r2SCAN+rVV10 run on adsorbate-free Rh (111) facet, surface Rh atom (bonded to 9 Rh, and to In of the adsorbate; 0.1 Å below the adsorbate-free surface's top heavy atom; one of 3 alike) beside intact adsorbed InCl3, coverage = 1.01/nm2 (remark: at best metastable, as a reacted form is lower) finished: smallest bond length d(Rh–Rh) = 2.59 Å, longest Rh–Rh bond length = 2.78 Å, bond length between surface Rh and adsorbate In = 2.70 Å